## orthorhombic PtPdSi2 (platinum palladium silicide) (Pmn2_1, #31), (010) in-plane biaxial strain of -1%
LDA results
mean atomic volume: 14.4 Å3/atom

## cubic Ti (Im-3m, #229)
CHGNet 0.3.0 (machine-learned potential) results
remark: doubtful: the cell is unstable against strain in DFT
C11: 65.72 GPa
C12: 73.64 GPa
C44: 16.12 GPa

## rhombohedral K4Ni7Si2 (potassium nickel silicide) (R-3m, #166)
PBE results
largest single-site spin moment (m_max): 0.150 μB

## CuAu-I ordered GaInAs2 (P-4m2), at 1.5 GPa
MACE-MPA-0 (machine-learned potential) results
remark: without LO-TO splitting
highest-frequency Γ mode without LO–TO splitting: 237 cm^-1

## TiReS4 (titanium rhenium sulfide), 2D form
PBEsol results
a-axis lattice constant: 3.157 Å
cell length b: 5.557 Å
⟨d_NN⟩: 2.373 Å
distance between the outermost atomic planes: 3.079 Å
smallest first-neighbour distance of titanium: 2.379 Å
longest Ti–neighbour distance in the first coordination sphere: 2.448 Å

## cubic intermetallic ZrZn3 (Pm-3m, #221)
AM05 results
C44: 96.39 GPa
Poisson's ratio (Voigt–Reuss–Hill average): 0.272
longitudinal wave velocity of the polycrystalline aggregate: 5.260 km/s
transverse elastic wave velocity in the polycrystal: 2.946 km/s
Θ_D (elastic): 390.6 K

## orthorhombic intermetallic AuGa (Cmmm, #65)
rSCAN results
D(E) averaged from about 0.2 eV below to about 0.2 eV above E_F: 0.255 states/eV per atom

## hexagonal AlBN2 (P-6m2, #187)
HSE06 results
calculated lowest direct band-gap energy E_dir: 3.667 eV

## orthorhombic intermetallic TaRuIrCo (Pmmm, #47), uniaxial [100] strain of +0.8%
LDA results
mean atomic volume: 13.4 Å3/atom

## hexagonal intermetallic In2AgCu (P-6m2, #187)
LDA results
mean atomic volume: 17.9 Å3/atom

## hexagonal Pd4GeSi (P-6m2, #187)
RPBE results
remark: doubtful: it includes the strain energy of another functional's geometry
ΔH_f: -0.41 eV per atom

## monoclinic ZrNbRu2Si2 (zirconium niobium ruthenium silicide) (Pm, #6), pressure: 2 GPa
PBEsol results
D(E) averaged from about 0.4 eV below to about 0.4 eV above E_F: 0.618 states/eV per atom

## SrIn2Ag (P4/mmm), +1.5% uniaxial strain along [100]
PBEsol results
c: 7.889 Å
D_calc: 7.110 g/cc
⟨d_NN⟩: 3.087 Å
smallest first-neighbour distance of strontium: 3.442 Å
longest Sr–neighbour distance in the first coordination sphere: 3.944 Å
strain averaged over the two transverse directions: -0.412 %

## trigonal Sn4Si4C5Ge3 (P3m1, #156), biaxially strained by +2.4% in the (0001) plane, cell otherwise fixed
LDA results
D(E) averaged from about 0.4 eV below to about 0.4 eV above E_F: 0.162 states/eV per atom

## Ga3AlP4 (P3m1), +2% uniaxial strain along [0001], other dimensions held
WC results
m_h* (harmonic average over directions): 0.269 mₑ

## monoclinic ZrTiI8 (zirconium titanium iodide) (C2, #5)
r²SCAN+D3(BJ) results
mean atomic volume: 39.3 Å3/atom

## CdI2-type SnSe2
r²SCAN+D3(BJ) results
lowest q = 0 optical phonon frequency ν_opt (minus sign if imaginary): 123.0 cm^-1

## trigonal Sr2TiNbSe6 (strontium titanium niobium selenide) (P-3m1, #164)
PET-OMAD-S (machine-learned potential) results
remark: without LO-TO splitting
highest-frequency Γ mode without LO–TO splitting: 292 cm^-1

## tetragonal Pt2NI (P-4m2, #115)
PET-OMAD-S (machine-learned potential) results
remark: doubtful: it relaxed to a cell whose proportions differ from the given one's by over 8%
ΔH_f: 0.63 eV per atom

## rhombohedral Sc4InN5 (scandium indium nitride) (R-3m, #166), (0001) in-plane biaxial strain of -0.75%
PBEsol results
mean atomic volume: 11.3 Å3/atom

## monoclinic MgBiSbSe4 (C2/m, #12), ε = +2% along [100], all other strain components zero
PBE results
⟨d_NN⟩: 2.703 Å
smallest first-neighbour distance of selenium: 2.632 Å
longest Se–neighbour distance in the first coordination sphere: 3.199 Å

## monoclinic intermetallic Mn2CoNi (P2/m, #10), (001) in-plane biaxial strain of +1.2%
MEAM (force field) results
energy relative to the unstrained structure: 2.968 meV per atom
mean in-plane normal stress in the tension-positive convention: 3.317 GPa

## trigonal LaAgOS (P3m1, #156), applied [1-100]–[0001] shear of +6.75%
PBE results
⟨d_NN⟩: 2.425 Å
smallest first-neighbour distance of silver: 2.426 Å
longest Ag–neighbour distance in the first coordination sphere: 2.428 Å

## Au2PdSn (Fm-3m), on the lattice of Au2NiSn
PBEsol results
D(E) averaged from about 0.2 eV below to about 0.2 eV above E_F: 0.392 states/eV per atom
mean magnitude of the group velocity on the Fermi surface: 8.871 10⁵ m/s